Calculated properties

low quartz (O2Si), defect pair of a Sn dopant on a Si site and the Na interstitial, most stable configuration of each charge state by r2SCAN meta-GGA (remark: the supercell may bias an open shell's anisotropy; depends on the cell's size; not checked against measurements) => dE_f/dε for biaxial strain in the (001) plane, tension positive, q = 0 -153 meV/%, dE_f/dε for uniaxial stress ∥ [100] (ε > 0 in tension, q = 0, min. over orientations) -112 meV/%, dE_f/dε for uniaxial stress ∥ [100] (ε > 0 in tension, q = 0, max. over orientations) -30 meV/%
single Ni atom adsorbed on 4H-SiC(0001) whose top-layer Si atoms each carry one H by rev-vdW-DF2 (remark: the same calculation in r2SCAN+rVV10 missed its lab check on barriers) => Ea for hopping along the fast-diffusion direction 0.406 eV
the reaction MoN(PF3)3* → MoN(PF3)2* + PF3* on Mo/N-terminated β-Mo2N(001) by harmonic transition-state theory on RPBE//rev-vdW-DF2 (remark: the program warned about an electronic state) => log10 of the forward rate constant in s⁻¹ at 200 °C 7.9, log10 of the forward rate constant in s⁻¹ at 300 °C 9.0, log10 of the forward rate constant in s⁻¹ at 400 °C 9.7
CH3CH2OH* → CH2CH2OH* + H* on acac-precovered Mo(110) (2.3 acac/nm²), 1.75 nm² cell, acac: acetylacetonate by harmonic transition-state theory on optB88-vdW//rev-vdW-DF2 (remark: the same calculation in rev-vdW-DF2 missed its lab check on clean surfaces' barriers; the layer has a lower arrangement that the search missed; any barrier to entering the layer is left out) => log10(sr) at 300 °C, with sr the reactive sticking coefficient without blocking by the layer -4.0
gaseous Ga(OH)3 by ωB97X-D3(BJ) => dipole moment μ 0.01 D
amorphous InGaO_x (In/Ga = 1/5), Ga atom (bonded to 4 O; 3.79 Å from the defect) at an O vacancy (charge +2; the missing O was bonded to 3 Ga; nearest metals Ga at 1.8 Å, Ga at 2.0 Å, Ga at 2.3 Å, Ga at 2.5 Å and Ga at 3.2 Å) by r2SCAN meta-GGA (remark: not checked against measurements; a learned potential made the glass; includes a lasting rearrangement of the glass; without the cell's charged background, about 0.2 eV higher per unit of positive charge; with the core hole its sign may differ) => Ga 1s binding energy shift in the initial-state approximation, relative to the Ga mean in the pristine film 0.27 eV, initial-state Ga 1s core-level binding energy shift relative to the same atom in the defect-free structure 0.50 eV
amorphous GaZnO_x (Ga/Zn = 1/2), Zn atom (bonded to 4 O at 1.94 to 2.13 Å), melt-quench model no. 7, without defects by r²SCAN with semicore states (remark: such values missed their lab check; a learned potential made the glass) => ⁶⁷Zn quadrupole coupling constant (C_Q) 33.9 MHz
Zn_Hf near the a-HfO2/a-InGa3Zn2O8 interface, 6-coordinated site (all O) in amorphous HfO2, 1.3 Å away from interface 2 by TASK (remark: one site in one model; a metastable level in HSE06; the same calculation in HSE06 missed its lab check) => 0/-1 trap level above the valence band edge of amorphous InGa3Zn2O8 0.33 eV
initially bare Ir(100), after adsorbing 10.2 O per nm², reaction O(g) → O(surface), 1.18 nm² cell by RPBE//r²SCAN+rVV10 (remark: r2SCAN+rVV10 missed its lab check; a rebuilt layer, which a real surface needn't reach) => coverage-averaged reaction energy, 0 → this coverage -4.26 eV
VO(C6H4O2)(OH)2(H2O)⁻ (aq), distorted octahedral, singlet, ligand bound by 2 phenolic O; ligand, in any protonation state: catecholate by ωB97M-V/SMD//B3LYP-D4 with no outer waters => HOMO energy -7.624 eV, lowest virtual orbital energy εL (possibly a diffuse state) -0.220 eV, solvation free energy (continuum model) -282.6 kJ mol⁻¹, magnitude of the dipole moment with the center of mass as origin 10.84 D
zinc blende GeSi in F-43m, #216, vanadium dopant on a Si site, ordered alloy, -1 charge state, spin 1, nearly tetrahedral (Td) symmetry by r²SCAN on HSE06 geometries => summed spin population Σρ(Ge) -0.19 electrons, summed spin population Σρ(Si) -0.01 electrons, summed spin population Σρ(V) 2.19 electrons
MoSi2N4 homobilayer, layers parallel, sliding from AbBcBbA BcCaCcB into AbBcBbA CaAbAaC stacking, P⊥ = 4 GPa, sites bottom → top, anions uppercase by rev-vdW-DF2 (remark: not checked against measurements) => shear-type domain boundary energy (Frenkel-Kontorova) 2.233 eV/nm, line energy of a tensile domain wall in the Frenkel-Kontorova model 3.740 eV/nm, tensile domain-wall width w from the Frenkel-Kontorova (FK) model 8.28 nm